DFT results

B3LYP-D4/C-PCM run on third transition state in the aqueous cleavage of the Si-N bond of SiF2-NH in the ring SiF2NH(SiH2NH)3 (a cluster model of silicon nitride) by OH⁻, 3 further explicit waters, etchant at 1 mol/L, associative path; at this point: H transfer finished: silicon–nitrogen separation along the bond to the leaving group = 1.835 Å, abs(ν_imag) = 312 1/cm
B3LYP-D4/C-PCM run on eighth transition state in the aqueous cleavage of the Si-N bond of Si(NH2)3-N(SiH3)2 (a cluster model of silicon nitride) by HF with H3PO4, 3 further explicit waters, etchant at 1 mol/L, its parts already together, associative path; at this point: Si-F forms finished: silicon–nitrogen separation along the bond to the leaving group = 1.741 Å, abs(ν_imag) = 110 1/cm, incipient Si–F bond length = 2.619 Å, angle between the incoming and leaving groups at the reaction center = 168 °
B3LYP-D4/C-PCM run on the third transition state in the aqueous cleavage of the Si-N bond of Si(OH)3-NHSiH3 (a cluster model of silicon nitride) by OH⁻, 4 further explicit waters, etchant at 1 mol/L, associative path; at this point: Si-N breaks and H transfer finished: silicon–nitrogen separation along the bond to the leaving group = 2.156 Å, abs(ν_imag) = 553 1/cm
B3LYP-D4/C-PCM run on intermediate in the aqueous cleavage of the Si-N bond of Si(OH)3-NHSi(OH)3 (a cluster model of silicon nitride) by H3PO4 with H3O⁺, 3 further explicit waters, etchant at 1 mol/L, its parts already together, associative path; at this point: adduct finished: silicon–nitrogen separation along the bond to the leaving group = 2.021 Å
B3LYP-D4/C-PCM run on first transition state in the aqueous cleavage of the Si-N bond of Si(OSi(OH)3)(OH)2-NHSiH3 (a cluster model of nitride with silica on it) by F⁻ with NH4⁺, 3 further explicit waters, etchant at 1 mol/L, its parts already together, associative path; at this point: Si-F forms finished: silicon–nitrogen separation along the bond to the leaving group = 1.706 Å, abs(ν_imag) = 146 1/cm, incipient Si–F bond length = 2.265 Å, angle between the incoming and leaving groups at the reaction center = 78 °
B3LYP-D4/C-PCM run on the third transition state in the aqueous cleavage of the Si-N bond of Si(OSiH3)(NH2)2-NHSiH3 (a cluster model of silicon oxynitride) by HF with HCl, 3 further explicit waters, etchant at 1 mol/L, its parts already together, associative path; at this point: 3 H transfers finished: silicon–nitrogen separation along the bond to the leaving group = 1.836 Å, abs(ν_imag) = 786 1/cm
B3LYP-D4/C-PCM run on third intermediate (INT3) in the aqueous cleavage of the Si-N bond of Si(NHSiH3)F2-NHSiH3, a silicon nitride cluster model, by the H2F3⁻ anion, 3 further explicit waters, etchant at 1 mol/L, associative path; at this point: adduct finished: silicon–nitrogen separation along the bond to the leaving group = 1.828 Å
B3LYP-D4/C-PCM run on third transition state in the aqueous cleavage of the Si-N bond of Si(NH2)(OH)2-NHSiH3 (a cluster model of silicon nitride) by F⁻ with NH4⁺, 3 further explicit waters, etchant at 1 mol/L, its parts already together, associative path; at this point: Si-N breaks and H transfer finished: silicon–nitrogen separation along the bond to the leaving group = 2.764 Å, abs(ν_imag) = 79 1/cm
B3LYP-D4/C-PCM run on third activated complex formed as the H2PO4⁻ ion breaks the Si–N bond of Si(NH2)(OH)2-NHSiH3 (a cluster mimicking silicon nitride) in aqueous solution, 3 further explicit waters, etchant at 1 mol/L, associative path; at this point: Si-N breaks finished: silicon–nitrogen separation along the bond to the leaving group = 2.567 Å, abs(ν_imag) = 137 1/cm
B3LYP-D4/C-PCM run on first intermediate along the reaction coordinate for breaking the Si-N bond of Si(OH)3-NHSiH3 (a cluster representing silicon nitride) with OH⁻ in aqueous medium, 1 further explicit water, etchant at 1 mol/L, associative path; at this point: adduct finished: silicon–nitrogen separation along the bond to the leaving group = 1.752 Å